First-principles data

Crystal & Space group & Case & Theory & Remark & Result \\
\hline
ordered GeSSe0.5Te0.5 & Pm, monoclinic & - & r²SCAN+D3(BJ) & - & atomic volume 22.9 A^3/atom \\
Sr5Ag2In & Fmmm, orthorhombic & neutral vacancy on the In sublattice (V_{In}), 32-atom supercell, referenced to the pure elements & vdW-DF3-opt2 & doubtful: it includes the strain energy of another functional's geometry & E_f 1.64 eV \\
TaNb2Co9 & P4/mmm & neutral Nb vacancy, 48-atom cell & PBEsol & - & D(E) averaged from about 0.4 eV below to about 0.4 eV above E_F 1.190 states/eV per atom; spin polarization ratio near the Fermi energy -14.79 %; total spin magnetic moment of the cell 10.04 μ_B; highest spin moment of any atom 0.830 μ_B \\
ordered In0.25Al0.25Ga0.5Sb0.25As0.75 & Pmm2, orthorhombic & - & PBEsol0 & - & calculated E_g 1.31 eV \\